Calculated properties

Within r2SCAN, Sc4CoPt3 (I4/mmm) is found to have a site-projected magnetic moment of Sc of -0.06 μ_B and a site-projected magnetic moment of Co of 1.66 μ_B. C12H32CuF2N4O4 (P-1) was studied in HSE06, where its maximum absolute site-projected moment within Cu spheres equals 0.65 μ_B. Within r2SCAN, KLa(SO4)2·H2O (P3221) is found to have an average K Bader charge of 0.89 e, an average La Bader charge of 2.36 e, an average H Bader charge of 0.63 e, an average S Bader charge of 4.08 e and an average O Bader charge of -1.41 e. Within r2SCAN+rVV10, RbPa3S6 (P21/m) is found to have a V_zz at the Rb nucleus of 1.77 ×10²¹ V/m², an EFG asymmetry (Rb) of 0.68, a magnitude of the Rb quadrupole coupling constant of 5.70 MHz and a highest nuclear quadrupole resonance frequency of rubidium of 3.07 MHz. C15H9BrClN2O3Re (P-1) was studied in r2SCAN+rVV10, where its E_above_hull equals 268 meV per atom, its energy of cohesion equals 5.39 eV atom⁻¹, its volumetric mass density equals 2.44 g/cm3 and its formation enthalpy with spin-orbit coupling equals -0.214 eV atom⁻¹. La2PtGa7 (P-4m2) was studied in r2SCAN, where its occupation n_5d per La atom equals 2.1, its band center ε_5d − E_F of occupied La states equals -2.60 eV, its occupation n_4f per La atom equals 0.2, its band center ε_4f − E_F of occupied La states equals -1.68 eV, its occupation n_5d per Pt atom equals 9.0 and its band center ε_5d − E_F of occupied Pt states equals -3.36 eV. VRh4Ge2 (R-3m) was studied in r2SCAN, where its volume dependence of the magnetic moment, ∂ln m/∂ln V equals 0.90 and its bulk modulus of elasticity equals 201 GPa. CaMgCl4 (P2/m) was studied in r2SCAN+rVV10, where its electron effective mass along b equals 0.44 m₀, its effective electron mass at 14° to the c direction equals 0.63 m₀ and its m_n* at 14° to the bc-plane normal equals 1.0 m₀.